Formula & Symmetry & System & Functional & Remark & Result \\
\hline
amorphous-phase Ga2O3 & - & Ga atom (bonded to 5 O; 3.12 Å from the defect) at an O vacancy (charge 0; the missing O was bonded to 3 Ga; nearest metals Ga at 1.6 Å, Ga at 1.6 Å, Ga at 2.7 Å, Ga at 3.1 Å and Ga at 3.6 Å) & r²SCAN & not checked against measurements; a learned potential made the glass; with the core hole its sign may differ & initial-state Ga 1s binding-energy shift (relative to its element's mean in the defect-free film) -0.12 eV; initial-state Ga 1s binding-energy shift (relative to the same atom without the defect) -0.05 eV \\
a-HfO2 with 6.7 surface OH sites per nm² & - & band of the O-H stretch of hydrogen-bonded OH bonded to Hf (one mode per cell) at the reacting site before the step O-H* + HfCl4 → O-HfCl3* + HCl, 1.2 nm² cell & PBEsol & not checked against measurements; one small patch, and a learned potential made the glass & infrared intensity (per cell, field normal to the surface) 39 km/mol \\
hexagonal silicon (Si) & P63/mmc, hexagonal & hexagonal-diamond structure, in shear on (0001) along [1-100], other stresses relaxed & r²SCAN & - & true shear stress (at 21% shear strain) 9.65 GPa; true shear stress (at 24.5% shear strain) 10.1 GPa; true shear stress (at 28% shear strain) 10.3 GPa; true shear stress (at 31.5% shear strain) 10.2 GPa; true shear stress (at 35% shear strain) 9.57 GPa \\
sinoite (disilicon dinitride oxide) & - & complex of C on the N site and C on the N site, charge -1, spin 1/2, about C1 symmetry & DD-PBE0 on HSE06 geometries & - & net spin on all the C atoms 0.85 electrons; net spin on all the N atoms 0.05 electrons; net spin on all the O atoms 0.04 electrons; net spin on all the Si atoms 0.06 electrons \\
β-Si3N4(0001) with 6.0 NH2 and 6.0 NH per nm² & - & Cl atom (in Cl4Si2; bonded to Si; one of 4 alike) of the adsorbed product of the step N-Si(SiCl3)Cl2* + H → N-Si(SiCl3)Cl* + HCl (earlier: Si2Cl6 binds at N-H and loses Cl as HCl; SiCl3 = trichlorosilyl), coverage 0.67 per nm² & r²SCAN ΔSCF on r²SCAN+rVV10 geometries & not checked against measurements; the product may have lower forms & core-level Cl 2p3/2 binding-energy shift (relative to Cl bonded to Si in gaseous Si2Cl6) -1.93 eV; initial-state part of the Cl 2p3/2 shift (relative to Cl bonded to Si in gaseous Si2Cl6) -1.07 eV; final-state (screening) part of the Cl 2p3/2 shift (relative to Cl bonded to Si in gaseous Si2Cl6) -0.86 eV \\
rhombohedral Sb2Te3 & R-3m & interstitial Mn, in the growth that favours it most, with chemical potentials relative to the elements of -1.04 eV for Mn & r²SCAN+rVV10 with HSE06 band edges & an unsure finite-size correction; a lower state may be missing; not checked against measurements & formation energy with Fermi level at valence band top (charge +2) 0.68 eV; formation energy with Fermi level in mid gap 1.11 eV \\
cleavage of chlorine from surface-bound Al(CH3)Cl2, with Al(CH3)Cl and Cl both staying adsorbed, on NiAl(100) terminated by aluminum & - & - & optB88-vdW//rev-vdW-DF2 & this method puts whole depositions too far uphill & reaction energy (each species adsorbed separately) 0.05 eV \\
MeOH adsorbed on GaN(0001), with H on three in four of the top Ga atoms & - & coverage 0.95 per nm², intact & r²SCAN+rVV10 & the slab has an unscreened polarization field & shortest bond from adsorbate O to surface Ga 2.00 Å; largest change in C-O bond length on adsorption 0.029 Å; largest change in O-H bond length on adsorption 0.019 Å; largest change in C-H bond length on adsorption -0.009 Å \\
chlorine substituting for oxygen in amorphous indium gallium oxide with In:Ga = 1:5 & - & at an O site originally bonded to Ga at 1.87 Å, Ga at 1.89 Å, In at 2.13 Å & r²SCAN & a learned potential made the glass; not checked against measurements; one site in one model; includes a lasting rearrangement of the glass & Fermi level, counted upwards from the conduction band minimum, at which the ion takes two electrons and parts into a neutral O vacancy and a distant ion (charge +1) 0.55 eV \\
(001)Si/HfO2 structure & - & O atom (bonded to 4 Hf at 2.05 to 2.30 Å; 2.5 Å from the defect's centre; 3.4 Å into the amorphous HfO2 from the interface) at an O vacancy (charge +2; 2.7 Å into the amorphous HfO2 from the interface) in a stack & PBEsol ΔSCF on HSE06 geometries & atoms' shifts narrowly missed their lab check; one small model of the interface; includes a wider rearrangement of the stack; atoms move off their sites & core-level O 1s binding-energy shift (relative to the mean line inside the amorphous HfO2 without the defect) 0.39 eV; initial-state part of the O 1s shift (relative to the mean line inside the amorphous HfO2 without the defect) 0.45 eV; final-state (screening) part of the O 1s shift (relative to the mean line inside the amorphous HfO2 without the defect) -0.06 eV \\
short-circuited SrRuO3/PbTiO3/SrRuO3 (001) capacitor with a tetragonal P4mm film and RuO2-terminated electrodes & - & 17 cation planes thick, ending in PbO, cubic perovskite SrRuO3 strained to fit the film, abrupt single-domain model, with Ca in place of all the outermost cations at its top interface, polarized toward the top interface & TASK on r²SCAN+rVV10 geometries & not checked against measurements; sensitive to spin; a band edge is near the Fermi level in r2SCAN+rVV10, so carriers may spill into the film; a band edge is near the Fermi level in r2SCAN+rVV10, so carriers may spill into the film in the reference capacitor & shift of the top interface's electron barrier from the stoichiometric interface's -0.05 eV \\
α-cristobalite SiO2(101) slab with single (Q3) silanols at a coverage of 4.9 nm⁻² & - & Cl atom (bonded to Sn; accepting an H bond from O; one of 2 alike) of intact adsorbed SnCl2, coverage 0.61 per nm² & HSE06 ΔSCF on r²SCAN+rVV10 geometries & its lab check passed, but had no case like this & core-level Cl 2p3/2 binding energy (from the vacuum level of the adsorbate-free surface, calibrated to one measured line) 204.35 eV \\
amorphous indium gallium oxide with an atomic In:Ga ratio of 2:1 & - & In atom (bonded to 6 O; 3.75 Å from the defect) at an O vacancy (charge +2; the missing O was bonded to 2 In and 1 Ga; nearest metals Ga at 2.0 Å, In at 2.3 Å, In at 2.6 Å, Ga at 2.9 Å and Ga at 3.7 Å) & r²SCAN & not checked against measurements; a learned potential made the glass; without the cell's charged background, about 0.2 eV higher per unit of positive charge; with the core hole its sign may differ & initial-state In 1s binding-energy shift (relative to its element's mean in the defect-free film) 0.24 eV; initial-state In 1s binding-energy shift (relative to the same atom without the defect) 0.04 eV \\
organosilicate glass (SiCOH) with CH2 as a quarter of its bridges (modelled as Si32C16O48H32) & - & reaction Si-C + CH3OH → Si-OCH3 + H-C of one molecule with one Si-C bond, at one 1.84 Å bond picked for a low product, with the attacked Si bonded to 3 O and 1 C, and the leaving C to 2 H and 2 Si at angles of 106°, 111° and 117° to the bond, in the product & r²SCAN+rVV10 & the glass is a bond-switching model & Bader charge of the attacked Si 3.25 e; Bader charge of the leaving C -0.77 e; Bader charge of the molecule's O -1.41 e; Bader charge of the transferred H 0.05 e \\
GaN (space group P63mc) with 1.39% B occupancy of the Ga sites (6.1×10²⁰ B atoms per cm³) & - & periodic array of neutral dopants, at the undoped r2SCAN lattice, no spin-orbit coupling & LAK on r²SCAN geometries & not checked against measurements & shift of the valence band edge on doping (aligned at the host's cores) 0.010 eV; spectral weight kept by the valence band edge 98 %; share of the valence band edge on B 0.1 %; shift of the conduction band edge on doping (aligned at the host's cores) -0.019 eV; spectral weight kept by the conduction band edge 99 %; share of the conduction band edge on B 0.4 % \\
interstitial-type O defect near the boundary of non-crystalline Hf0.5Zr0.5O2 on non-crystalline SiO2 & - & 5.8 Å into the amorphous Hf0.5Zr0.5O2 from interface 2, bonded to 2 O at charge +2, bonded to 1 Hf + 2 Zr at charge -2 & HSE06 & one site in one model; a metastable level; its depth differs with its charge; this method missed its lab check; includes rebonding & mass-weighted displacement ΔQ between the charge states (+2/+1) 21.0 amu^½ Å \\
amorphous indium zinc oxide with an atomic In:Zn ratio of 1:5 & - & O atom (of those within 4 Å) whose 1s level changes most at interstitial H (charge -1) & HSE06 ΔSCF on r²SCAN geometries & not checked against measurements; a learned potential made the glass; without the cell's charged background, about 0.2 eV higher per unit of positive charge; some sites aren't minima in HSE06; some sites include a lasting rearrangement of the glass; most sites probably have a lower form & core-level O 1s binding-energy shift (relative to its element's mean in the defect-free film, mean over 24 sites) -0.16 eV; core-level O 1s binding-energy shift (relative to its element's mean in the defect-free film, lowest of 24 sites) -0.99 eV; core-level O 1s binding-energy shift (relative to its element's mean in the defect-free film, highest of 24 sites) 0.54 eV; core-level O 1s binding-energy shift (relative to its element's mean in the defect-free film, mean over the 3 sites where it's bonded to 1 In and 2 Zn) -0.69 eV; core-level O 1s binding-energy shift (relative to its element's mean in the defect-free film, mean over the 8 sites where it's bonded to 1 In and 3 Zn) -0.06 eV; core-level O 1s binding-energy shift (relative to its element's mean in the defect-free film, mean over the 7 sites where it's bonded to 4 Zn) -0.18 eV \\
gas-phase ion-pair formation e⁻ + W(CO)4(NMe3) → W(CO)3(NMe3)⁻ + CO⁺ + e⁻ & - & - & PBE0-D3(BJ)//ωB97X-D3(BJ) & not checked against measurements & thermochemical threshold energy at 0 K 14.99 eV \\
4H polytype SiC(11-20), adsorbed Br coverage 3.7 nm⁻² on the initially clean surface & - & removal of one surface atom as SiBr(g), 1.07 nm² cell & HSE06//r²SCAN+rVV10 & not checked against measurements; an upper bound & removal energy (at the easiest site found, with any ligands taken from the surface) 4.83 eV \\
Mo3Al & Pm-3n & interstitial He, most stable site, He taken from He gas & PBEsol on rescaled r²SCAN geometries & not checked against measurements & solution energy (without zero-point energy) 4.84 eV; solution energy (with zero-point energy from r2SCAN) 4.93 eV \\
amorphous gallium zinc oxide with an atomic Ga:Zn ratio of 5:1 & - & Ga atom (bonded to 4 O; 2.93 Å from the defect) at an O vacancy (charge +2; the missing O was bonded to 2 Ga and 1 Zn; nearest metals Ga at 2.1 Å, Ga at 2.5 Å, Zn at 2.6 Å, Ga at 2.9 Å and Ga at 3.3 Å) & LAK on r²SCAN geometries & such values missed their lab check; a learned potential made the glass; includes a lasting rearrangement of the glass & quadrupole coupling C_Q of ⁷¹Ga 12.9 MHz \\
gaseous BH(iPr)2 & - & name: diisopropylborane & binary-encounter-Bethe (BEB) theory on G0W0 levels//ωB97X-D3(BJ) & this method missed its lab check & peak total electron-impact ionization cross section 20.4 Å² \\
bixbyite In2O3 & Ia-3 & Hf on In's site next to interstitial O, charge 0, spin 1/2, on the In site with 6 O at a mean 2.19 Å, about C1 symmetry, nucleus: In with 6 O at 2.12 to 2.27 Å, 2.58 Å from the atom with the most spin & HSE06 & this charge is never the stable one; the isotropic part lacks core polarization & isotropic ¹¹⁵In hyperfine coupling a -83.5 MHz; axial ¹¹⁵In hyperfine coupling b (A∥ = a + 2b) 2.76 MHz \\
HZO (HfZrO4) & Pc, monoclinic & complex of Ta on the Hf site and La on the Hf site, polar orthorhombic phase, Hf and Zr in alternate (001) planes, charge +1, spin 1/2, about C1 symmetry, nucleus: Ta with 7 O at 1.87 to 2.27 Å, part of the defect, 3.75 Å from the atom with the most spin & r²SCAN on HSE06 geometries & a lower, rearranged state exists & net spin on the atom (in its Voronoi cell) 0.000 electrons \\